DFT results

When Sc$_{3}$C$_{2}$ (space group R$\bar{3}$m, no. 166) is calculated with SevenNet-0 (machine-learned potential), the elastic stiffness coefficient c$_{44}$ is 18.47 GPa, the Poisson's ratio (Hill) is 0.249, the v$_{L}$ (polycrystal) is 5.750 km s⁻¹, the transverse wave speed c$_{T}$ in a polycrystalline solid is 3.325 km s⁻¹ and the Θ$_{D}$ (elastic) is 433.9 K.
We ran HSE on CaCdF$_{4}$ (space group P4/mmm, no. 123) and found that its ΔE$_{mix}$ vs. Fm$\bar{3}$m CaF$_{2}$ and Fm$\bar{3}$m CdF$_{2}$ is 1.368 meV atom⁻¹.
We ran DFT-LDA on MgCuAgSiSe$_{4}$ (space group I$\bar{4}$, no. 82) and found that its CBM effective mass is 0.09 m0.
When LiAg$_{3}$In$_{2}$Cl$_{6}$ (space group C2, no. 5) is calculated with GGA-PBEsol, the atomic volume is 24 Å3/atom.